Simulation summary

BH$_2$ on the (0001) surface of ruthenium precovered with 6.9 chlorine atoms per nm², simulation cell of 1.02 nm² in the surface plane by rev-vdW-DF2 => nearest-neighbour B_ads–Ru_surf distance 2.12 Å, nearest-neighbour H_ads–Ru_surf distance 1.71 Å, longest B–H bond in the adsorbed species 1.39 Å